First-principles data

At the r2SCAN+D4 level, RhOCl (Pmmn, #59) shows a D_calc of 5.26 g/cm^3 and an energy relative to the most stable decomposition products of 84 meV/atom. At the r²SCAN level, Rb2LiSeI (P4/nmm) shows a D_calc of 3.56 g/cm^3, an energy relative to the most stable decomposition products of 59 meV/atom and an E_coh of 2.83 eV atom⁻¹.